- YGaAl2N4 (P-42m): GGA-PBEsol average electron effective mass 0.23 mₑ
- Li2CO3 (C2/c): PBEsol+D3(BJ) (remark: doubtful: it relaxed to a cell whose proportions differ from the given one's by over 8%) average electron effective mass 2.82 mₑ
- WMoSe2Te2 (Imm2): PBE+D3(BJ) average electron effective mass 0.49 mₑ
- W2MoO9 (Cmmm), +2% uniaxial deformation along [100], cell otherwise fixed: GGA-PBE (remark: doubtful: the gap is so narrow that the bands may be inverted) average electron effective mass 0.23 mₑ
- GaAlO3 (Pmn21), (001) in-plane biaxial strain of +0.5%: GGA-PBEsol average electron effective mass 0.39 mₑ
- orthorhombic silicon diselenide, biaxially strained by +3% in the (100) plane, cell otherwise fixed: PBEsol+D3(BJ) average electron effective mass 0.77 mₑ
- Zr2N2O (I4/mmm): GGA-PBEsol (remark: doubtful) average electron effective mass 0.32 mₑ
- thortveitite (scandium disilicate) (C2/m), biaxially strained by +3% in the (001) plane, cell otherwise fixed: LDA average electron effective mass 2.13 mₑ
- In4Ga3P6As (Cm): r²SCAN+D3(BJ) average electron effective mass 0.09 mₑ
- K6Si2O7 (P21/c), +1.6% uniaxial strain along [010]: r²SCAN average electron effective mass 0.48 mₑ
- dipotassium sodium hexafluoroaluminate (K2NaAlF6) (Fm-3m), (111) in-plane biaxial strain of -2%: GGA-PBE average electron effective mass 0.54 mₑ
- aluminium tantalate (AlTaO4) (Cmc21), (001) in-plane biaxial strain of +1.5%: GGA-PBEsol (remark: doubtful) average electron effective mass 2.20 mₑ
- CsCuS2 (Cmcm): r²SCAN average electron effective mass 0.97 mₑ
- aluminum arsenide (AlAs), (110) in-plane biaxial strain of +0.8%: r²SCAN (remark: doubtful) average electron effective mass 0.32 mₑ [experiment: unstrained AlAs (zinc blende, F-43m): electron mass 0.71 m_e (density-of-states)]
- ScGaGeSiO7 (P1), (001) in-plane biaxial strain of -2%: GGA-PBEsol average electron effective mass 0.45 mₑ
- ScCu2InO4 (C2/m), (001) in-plane biaxial strain of -3%: LDA average electron effective mass 0.53 mₑ